Simulation summary

Crystal  System  Functional  Remark  Bond dissociation energy at 0 K [eV]
the gas-phase dissociation PCl2(hmds) → PCl2 + hmds  hmds: bis(trimethylsilyl)amido  B2GP-PLYP-D3(BJ)//ωB97X-D3(BJ)  not checked against measurements  3.74